Computed values

compound & space group & theory & formation energy from the elements [eV/atom] \\
\hline
NiCdGa & Amm2 & HSE06 & -0.16 \\